Computed values

Formula  Space group  Case  Method  Remark  Result
clean RuAl(110) surface with an adsorbed Re_6 cluster  -  lowest-lying isomer found, unreacted with the support  r²SCAN+rVV10  this method missed its lab check; the program warned about an electronic state; the slab's magnetism may be an artefact  binding energy per atom against isolated adatoms (positive if bound) 0.88 eV; energy to detach one atom as an isolated adatom 1.39 eV; energy per atom relative to the bulk metal 1.45 eV; binding energy per atom against free atoms (positive if bound) 6.51 eV; energy to split into adsorbed clusters of 4 and 2 atoms 1.57 eV; energy to split into adsorbed clusters of 3 and 3 atoms 2.56 eV
ScAl7N8  Cm  Ir on Al's site, an ordered alloy, on the 2a site with 4 N neighbours at a mean 1.91 Å, with the pure elements as reservoirs  HSE06 hybrid DFT  a hybrid suits this metal reservoir poorly; not checked against measurements  formation energy with Fermi level at valence band top (charge -2) 13.88 eV; formation energy with Fermi level at valence band top (charge -3) 18.61 eV; formation energy with Fermi level at valence band top (charge -4) 23.80 eV
clean Cu2O(111) surface  -  C atom (bonded to H and 2 C; one of 5 alike) of intact adsorbed aniline, θ = 0.81 nm⁻²  r²SCAN ΔSCF on r²SCAN+rVV10 geometries  not checked against measurements; another termination may be more stable; the surface is metastable, as it has a lower form; includes a rearrangement of the slab; less sure, as electrons probably drifted into a level that the hole pulls down  core-level C 1s binding-energy shift (relative to C bonded to H and 2 C in gaseous aniline, a mean over 5 such atoms) -0.06 eV; final-state (screening) part of the C 1s shift (relative to C bonded to H and 2 C in gaseous aniline, a mean over 5 such atoms) -1.59 eV
germanium  -  mercury on a lattice site (Hg_{Ge}), lowest-energy configuration for each charge state  r2SCAN meta-GGA  -  relaxation volume (charge -2, Fermi level at the valence band top) 12.2 Å³; relaxation volume (charge -2, Fermi level at the conduction band bottom) -2.7 Å³; slope of the formation energy with tensile biaxial strain in the (001) plane (charge -2, Fermi level at the valence band top) -71 meV/%; slope of the formation energy with tensile strain under uniaxial stress along [110] (charge -2, Fermi level at the valence band top) -35 meV/%
amorphous InGaZnO_x (In/Ga/Zn molar ratio 1/3/6)  -  In atom (bonded to 5 O; 3.99 Å from the defect) at an O vacancy (charge 0; the missing O was bonded to 1 In, 1 Ga and 2 Zn; nearest metals In at 1.6 Å, Ga at 1.9 Å, Zn at 2.1 Å, Zn at 2.1 Å and Zn at 3.5 Å)  r2SCAN meta-GGA  such values missed their lab check, which had only other elements; a learned potential made the glass  quadrupole coupling C_Q of ¹¹⁵In 162 MHz; field-gradient asymmetry η 0.78
anatase TiO2  I41/amd  Zn on Ti's site, net spin 2 μB at charge +2 and 1 μB at charge +1  DD-r²SCAN  the same atoms are lower as another defect; from an extrapolated curve; such values missed their lab check  relaxation energy (charge +2, from the geometry of charge +1) 1.24 eV; Huang Rhys factor (charge +2, from the geometry of charge +1) 27
adsorbed H2O on Ru(0001) bearing 2.9 preadsorbed trimethylenemethane (tmm) units per nm²  -  1.02 nm² cell, tmm: trimethylenemethane  RPBE//rev-vdW-DF2  the same calculation in rev-vdW-DF2 missed its lab check on clean surfaces; it binds differently on the clean surface  change in adsorption energy from the clean surface (positive if weaker) 0.18 eV
the reaction Co(EtCp)2* → Co(cyclo[C(CHCH3)CHCHCHCH])(EtCp)* + H* on Si-terminated CoSi2(111) precovered with 8.1 H per nm²  -  1.49 nm² cell  optB88-vdW//rev-vdW-DF2  the same calculation in rev-vdW-DF2 missed its lab check on clean surfaces' barriers; the layer has a lower arrangement that the search missed; any barrier to entering the layer is left out  energy of the transition state relative to the gas-phase reactant -0.38 eV
bare tetragonal SrTiO3(001), SrO-ended  -  ordered monolayer of the amine C10H6F17N (R-NH2 → RNH2*, R = 1H,1H,2H,2H-perfluorodecyl)  optB88-vdW on rev-vdW-DF2 geometries  not checked against measurements; a small difference, which magnifies errors  reaction energy per added molecule (on going from 1.65 to 2.20 per nm², negative if favourable) -1.5 eV; reaction energy per added molecule (on going from 2.20 to 3.30 per nm², negative if favourable) -1.8 eV
α-quartz SiO2(0001) with 9.7 geminal silanols per nm², after 6.3 exchanges per nm² of OH for Cl  -  one impact of a neutral 50 eV Ar atom, incident along the normal, aimed at a point 0.1 Å from the highest Si atom, on a line that passes 1.97 Å from Cl 2.7 Å above the top and 1.32 Å from H 1.7 Å above the top, slab at 0 K, depths below the host's highest atom, negative above it  r²SCAN molecular dynamics  the total energy wasn't well conserved; one trajectory, not a mean  kinetic energy of the slab (at 493.9 fs) 8.48 eV; kinetic energy of the slab (at 534.7 fs) 7.65 eV
gallium nitride  -  platinum interstitial (Pt_{i}), charge +1, spin 1/2, about C1 symmetry, nucleus: N with 3 Ga at 1.90 to 2.10 Å and 1 Pt at 1.95 Å, 1.95 Å from the atom with the most spin  r²SCAN on HSE06 geometries  in a test radical the isotropic part was over 25% off the all-electron value  isotropic ¹⁴N hyperfine coupling a 21.6 MHz; axial ¹⁴N hyperfine coupling b (A∥ = a + 2b) 15.8 MHz
non-crystalline MgSiO3  -  reaction Mg-O + H2 → Mg-H + H-O of one molecule with one Mg-O bond, one representative bond of length 2.21 Å between the attacked Mg (bound to 5 O) and the departing O (bound to 2 Si and 1 Mg, at 90° and 120° to the bond)  PBE0-D3(BJ) on r²SCAN+rVV10 geometries  a learned potential made the glass  computed gap of the cell at Γ (before the molecule comes) 6.18 eV; computed gap of the cell at Γ (with the molecule beside it, before it reacts) 6.08 eV; computed gap of the cell at Γ (in the product) 5.83 eV
Al2O3 on Ge(001)  -  O atom (bonded to 1 Al at 1.86 Å and 2 Ge at 1.91 to 1.93 Å; 4.2 Å from the defect's centre; 0.6 Å into the amorphous Al2O3 from the interface) at a Ge dangling bond (backed by three Ge) with N in place of the Ge (charge -2; 1.2 Å into the Ge from the interface) in a stack  r²SCAN ΔSCF on HSE06 geometries  atoms' shifts narrowly missed their lab check; one small model of the interface  core-level O 1s binding-energy shift (relative to the same atom without the defect) -0.39 eV
product complex of the gas-phase ligand exchange Sc(N(CH3)2)3 + SiH2Cl2 → Sc(N(CH3)2)2Cl + SiH2ClN(CH3)2  -  S = 0  ωB97M-V//ωB97X-D3(BJ)  not checked against measurements  enthalpy at 298 K relative to the separated reactants -229.6 kJ/mol
NH3 adsorbed on Ir(211) precovered with hexafluoroacetylacetonate at 1.6 per nm²  -  1.82 nm² cell, hfac: hexafluoroacetylacetonate  rev-vdW-DF2  this method missed its lab check on clean surfaces; the clean surface's cell may differ in width  change in adsorption energy from the clean surface (positive if weaker) -0.35 eV
fluorinated monoclinic HfO2(-111), with 18.3 F per nm²  -  surface Hf atom (bonded to 4 F and 4 O; 2.2 Å below the adsorbate-free surface's top heavy atom; one of 2 alike) beside reacted SF4 (split into F3S (with no bond to the surface) and F (on Hf)), coverage 0.76 per nm²  PBEsol ΔSCF on r²SCAN+rVV10 geometries  its lab check passed, but had no case like this; the surface is metastable, as it has a lower form; other products may be lower; less sure for a transition metal in a compound  core-level Hf 4f7/2 binding-energy shift (relative to the substrate's own line) 0.92 eV